First-principles data

r2SCAN meta-GGA run on Na2GdCl5 (011) (Pnma, orthorhombic) finished: γ_surf = 0.22 J/m2
r2SCAN meta-GGA run on Bi8CoSi7O28 (P1, triclinic) (remark: the magnetic order is undecided) finished: largest atomic magnetic moment = 2.95 Bohr magnetons, magnetisation μ_0M = 0.09 T, energy change from FM to the most stable non-FM ordering = 0.0 meV per magnetic atom
r2SCAN meta-GGA run on CaPdCu (Imma, orthorhombic) finished: magnetization M = 0.00 μB per atom
r2SCAN+rVV10 run on Ca3Cu6Sn5 (Immm, orthorhombic) finished: calculated bandgap energy = 0.00 eV
r2SCAN meta-GGA run on CeCo2Si2 (I4/mmm, tetragonal) finished: charge-current spin polarization P_j (majority spin positive) = 76 %, ħω_p (minimum over directions) = 3.28 eV, largest principal plasma frequency = 3.64 eV, ρλ product = 14.0 10⁻¹⁶ Ω m², resistivity–mean free path product along the most favorable axis = 12.3 10⁻¹⁶ Ω m², product of bulk resistivity and mean free path along the least favourable axis = 15.1 10⁻¹⁶ Ω m²
r2SCAN+rVV10 run on Zn3TeS2 (Cmc21, orthorhombic) finished: shear modulus = 31 GPa, Young's modulus = 81 GPa
r2SCAN+D4 run on Si2S (Cmcm) finished: formation energy = -0.28 eV per atom
r2SCAN meta-GGA run on pyroxene CaZnGe2O6 (110) finished: ionisation energy = 7.44 eV
r2SCAN meta-GGA run on Fe2Co2Ge (R-3m) finished: compression modulus = 184 GPa
HSE06, as a correction to r2SCAN+rVV10 run on AgIn3As2S2 (P-4m2), (114) surface finished: ionisation energy calculated with HSE06 = 5.56 eV, HSE06 electron affinity = 4.77 eV
HSEsol run on Cs7CaHg4Ge4Te16 (P1, triclinic) finished: formation energy = -0.63 eV per atom
r2SCAN+rVV10 run on ZnBeTe2 (P-4m2, tetragonal) finished: elongation of the equilibrium morphology = 1, Wulff shape flatness = 1.01, area fraction of the dominant facet family in the Wulff shape = 69 %, ⟨γ⟩_Wulff = 0.49 J/m2, nanoparticle formation energy (size 5 nm) = -0.377 eV per atom, sphericity of the equilibrium crystal shape = 0.905
r2SCAN+U, at the ground state's structure run on La4Al6O15 (C2/c) finished: estimated energy of the trivalent cerium 5d state below the bottom of the conduction band = 0.32 eV
GGA-PBEsol run on LaAgSi2 (021) (Cmcm, orthorhombic) finished: vacuum work function = 2.75 eV
r2SCAN meta-GGA run on Ir4Al13 (C2/m) finished: calculated bandgap energy = 0.00 eV
derived from HSE06, and from the study of doping limits (r2SCAN, against HSE06's band edges) run on Sr3CrN4 (Pbca, orthorhombic) finished: width of the Fermi-level window between the doping limits = 2.55 eV